Computed values

La2PtPd (11-20) surface [R-3m, No. 166], 8.4 Å thick film
functional: HISS
theoretical energy gap: 0.0 eV

HfNbTi3C5 [R3m, No. 160]
functional: MS1
mean density of states in a window of roughly ±0.4 eV centred on EF: 0.204 states/eV per atom

tetragonal barium molybdate (001) surface, 12.6 Å thick film
functional: DFT-r2SCAN
electron affinity χ: 2.8 eV

K4CdP2 [R-3m, No. 166]
functional: DFT-PBEsol
G_VRH: 8.73 GPa
Young's modulus (Voigt–Reuss–Hill average): 22.49 GPa
elastic stiffness constant C11: 31.47 GPa
elastic stiffness constant C12: 10.58 GPa
elastic stiffness constant C13: 8.37 GPa
elastic stiffness constant C33: 42.70 GPa

La5Ag2In [I4/mcm, No. 140], point defect Ag_{La}[0] (14-fold site), 32 atoms per supercell, pure elements as reference
functional: DFT (LDA)
remark: doubtful: it includes the strain energy of another functional's geometry
E_form: 0.3 eV

MnCo8 (001) surface [I4/mmm, No. 139], 3.5 Å thick film
functional: DFT-r2SCAN
theoretical energy gap: 0.0 eV

ordered Zr0.75Ti0.25As [P3m1, No. 156], point defect Va_{Ti}[0], 32 atoms per supercell, pure elements as reference
functional: SG4
remark: doubtful
E_form: 2.7 eV

In2GaBP4 [Pmm2]
functional: DFT-r2SCAN
mean atomic volume: 20 Å3/atom

Au3Sn2Sb2 [P-1, No. 2]
functional: DFT-PBEsol
mean atomic volume: 24 Å3/atom

MgSc4Ag5 [P4/mmm, No. 123]
functional: DFT-PBEsol
mean density of states in a window of roughly ±0.2 eV centred on EF: 0.798 states/eV per atom

TiMo2Ge6 [C222, No. 21], point defect Va_{Mo}[0], 36-atom supercell
functional: HSEsol
mean density of states in a window of roughly ±0.4 eV centred on EF: 0.312 states/eV per atom

CaMg8Al4 [C2/m, No. 12], point defect Mg_{Al}[0], 26 atoms per supercell, pure elements as reference
functional: DFT-r2SCAN
E_form: 0.3 eV